First-principles data

The (010) surface of TaNb2W2Mo [Cmmm] (11.4 Å film) was studied in DFT-PBEsol, where its WF equals 4.7 eV.

SnSO [No. 74] was studied in DFT-r2SCAN, where its cell volume per atom equals 19 Å3/atom.

The neutral V_Cu defect (site 1 of 2) in Cu3SbTe4 [No. 121] (40-atom host supercell, chemical potentials taken from the elemental phases) was studied in OFR2 (remark: doubtful: it includes the strain energy of another functional's geometry), where its formation enthalpy equals 0.5 eV.

Within PBEsol+DMFT, CrMoCN [No. 164] is found to have a computed band gap E_g of 0.0 eV.